formula & symmetry & functional & cell volume per atom [A^3/atom] \\
\hline
La$_2$AgAu$_3$Si$_4$ & P$\bar{4}$m2 & r2SCAN & 19.8 \\